Calculated properties

InAlSb2 (space group R3m) was studied in GGA-PBEsol, where its enthalpy of formation equals -0.1 eV/atom.

Within HSE, N replacing O (site 2 of 2) in WV2O6 (space group P42/mnm) (8.33% N-doped) is found to have a N(E) within ~0.4 eV of E_F of 0.000 states/eV per atom, a total magnetic moment per cell of 7 μ_B and a highest spin magnetic moment among all atomic sites of 1.637 μ_B.